Calculated properties

DFT-r2SCAN gives the fcc Ir Σ9 (221)[11̄0] symmetrical tilt grain boundary containing W (substituting for Ir, 2.25 solute atoms per nm²) a shortest W–Ir interatomic distance of 2.64 Å, a Bader partial charge on the W solute of 1.39 e and a grain boundary expansion relative to the clean boundary, measured along the boundary normal of 0.01 Å.